Computed values

r²SCAN+U run on CoSn2O5(110) (Cmcm), 2 O termination above O finished: μ_loc (topmost Co atoms) = 2.55 μB
DFT-r2SCAN run on Gd2Au5Al10Si2(101) (I4/mmm), Al termination above Au and Si finished: μ_loc (topmost Gd atoms) = 7.15 μB
DFT-r2SCAN run on YbRh (Pm-3m), (110) surface, ending in YbRh over YbRh finished: μ_loc (topmost Yb atoms) = 0.39 μB
r²SCAN+U+rVV10 run on In2CrTiF8(-111) (P-1), F termination above F and F finished: μ_loc (topmost Cr atoms) = 3.04 μB, μ_loc (topmost Ti atoms) = 0.02 μB
r²SCAN+U run on NiGeO3 (Pmma), (001) surface, ending in O over Ge and 2 O finished: μ_loc (topmost Ni atoms) = 1.68 μB
r²SCAN+U run on Ba2LaMoO6 (C2/m), (001) surface, ending in half a plane of La over O (remark: The ionisation energy lies outside the usual range, so it may be wrong) finished: μ_loc (topmost Mo atoms) = 0.46 μB
DFT-r2SCAN run on CoPt3 (Pm-3m), (110) surface, ending in half a plane of CoPt over 2 Pt finished: μ_loc (topmost Co atoms) = 2.25 μB, μ_loc (topmost Pt atoms) = 0.26 μB
DFT-r2SCAN run on C15 YFe2 (Fd-3m), (100) surface, ending in half a plane of Fe over Y finished: μ_loc (topmost Fe atoms) = 2.89 μB, μ_loc (topmost Y atoms) = 0.42 μB
DFT-r2SCAN run on Ag2ZnZr2F14(100) (C2/m), F (out of AgF3) termination above AgF2 (out of AgF3) and Zr finished: μ_loc (topmost Ag atoms) = 0.42 μB
r²SCAN+U run on KNiGa2(PO4)3·2H2O(110) (C2/c), O termination above H, half a layer of O and P finished: μ_loc (topmost Ni atoms) = 1.68 μB
DFT-r2SCAN run on L10 MnIr(100) (P4/mmm), half a layer of Mn termination above Ir finished: μ_loc (topmost Mn atoms) = 3.97 μB
DFT-r2SCAN run on Mg2NiRh5B2 (P4/mbm), (110) surface, ending in half a plane of Ni over MgRh2 finished: μ_loc (topmost Ni atoms) = 1.23 μB
r²SCAN+U run on FeTi2O5(100) (Cmcm), half a layer of FeTi2O5 termination above FeTi2O5 finished: μ_loc (topmost Fe atoms) = 3.35 μB
DFT-r2SCAN run on gamma-Ti3O5(001), half a layer of Ti termination above O, O, Ti and O finished: μ_loc (topmost Ti atoms) = 0.53 μB
r²SCAN+U run on SrCo3(P2O7)2(100) (P21/c), O (out of PO) termination above half a layer of Sr, P (out of PO) and O finished: μ_loc (topmost Co atoms) = 2.56 μB
DFT-r2SCAN run on CuNb2O6(100) (Pbcn), half a layer of Cu termination above O finished: μ_loc (topmost Cu atoms) = 0.63 μB